Calculated properties

## wurtzite GaN [P63mc], Li on Ga's site next to O on N's site, charge +1, spin 1, about C1 symmetry, nucleus: Ga with 4 N at 1.92 to 1.95 Å, 1.95 Å from the atom with the most spin
r²SCAN on HSE06 geometries results
nuclear quadrupole coupling constant (NQCC) of gallium-69: 10.9 MHz
spin density integrated over the atom's Voronoi cell: -0.007 electrons

## beta-Ga2O3 [C2/m], Se on O's site, charge +1, spin 1/2, on the O site with 3 Ga at a mean 1.91 Å, about C1 symmetry, nucleus: Ga with 5 O at 1.91 to 2.07 Å and 1 Se at 2.51 Å, 2.51 Å from the atom with the most spin
HSE06 hybrid DFT results
remark: this charge is never the stable one
nuclear quadrupole coupling constant (NQCC) of gallium-69: -6.81 MHz
asymmetry parameter η: 0.81
spin density integrated over the atom's Voronoi cell: 0.041 electrons
PAW-sphere s spin population of the atom: 0.002 electrons
p-orbital spin population in the atom's PAW sphere: 0.010 electrons
d-projected spin magnetization within the atom's PAW sphere: 0.011 electrons